DFT results

Within DFT-PBE, the (001) surface of MnP-type NiSi (Pnma) (11.2 Å film) is found to have a surface formation energy of 1.87 J/m².

A (110) slab of AgCoAl intermetallic (I4mm, No. 107) (8.2 Å thick film) was studied in DFT-r2SCAN, where its surface formation energy equals 1.70 J/m².

Within DFT (LDA), a (100) slab of Zr<sub>4</sub>AgCu intermetallic (C2/m, No. 12) (17.1 Å thick film) (remark: doubtful: it includes the strain energy of another functional's geometry) is found to have a surface formation energy of 2.43 J/m².

A (001) slab of TiMoAl<sub>4</sub> intermetallic (C2/m, No. 12) (12.1 Å thick film) was studied in DFT-PBEsol, where its surface formation energy equals 1.85 J/m².

A (001) slab of SrPtIn<sub>2</sub> intermetallic (Cmcm, No. 63) (7.9 Å thick film) was studied in WC (remark: doubtful: it includes the strain energy of another functional's geometry), where its surface formation energy equals 1.10 J/m².

the (10-10) δ′-niobium nitride surface (10.2 Å thick film) was studied in DFT-PBEsol, where its surface formation energy equals 2.59 J/m².

Within DFT-PBEsol, a (110) slab of HfZr<sub>2</sub>N<sub>3</sub> (hafnium zirconium nitride) (I4/mmm, No. 139) (4.5 Å thick film) is found to have a surface formation energy of 1.68 J/m².

A (11-20) slab of NiAl<sub>3</sub> (nickel trialuminide) (R-3m, No. 166) (4.3 Å thick film) was studied in DFT-PBEsol, where its surface formation energy equals 1.62 J/m².

Within SevenNet-l3i5 (machine-learned potential), the (001) surface of β-SbO2 (C2/c) (11.8 Å film) is found to have a surface formation energy of 0.92 J/m².

Within DFT-PBEsol, the (11-20) wurtzite magnesium selenide surface (6.3 Å thick film) is found to have a surface formation energy of 0.50 J/m².

A (11-20) slab of BaZrS<sub>3</sub> (barium zirconium sulfide) (P3m1, No. 156) (4.5 Å thick film) was studied in PET-OMat-S (machine-learned potential), where its surface formation energy equals 0.10 J/m².

Within r2SCAN+D4, the (010) surface of CsNC (Amm2) (8.6 Å film) is found to have a surface formation energy of 0.19 J/m².

Within PET-OMat-S (machine-learned potential), a (100) slab of NiCu<sub>6</sub> intermetallic (C2/m, No. 12) (4.2 Å thick film) is found to have a surface formation energy of 1.65 J/m².

A (110) slab of IrNiCuAl<sub>3</sub> intermetallic (P4mm, No. 99) (4.2 Å thick film) was studied in DFT-r2SCAN (remark: doubtful: it includes the strain energy of another functional's geometry), where its surface formation energy equals 1.75 J/m².

Within PET-MAD-S 1.6 (machine-learned potential), the (100) AlB<sub>2</sub>N<sub>2</sub>P surface (Imm2, No. 44) (5.1 Å thick film) is found to have a surface formation energy of 1.50 J/m².

The (010) surface of Zn2CdHg3Te6 (Cm) (13.4 Å film) was studied in DFT (LDA), where its surface formation energy equals 0.34 J/m².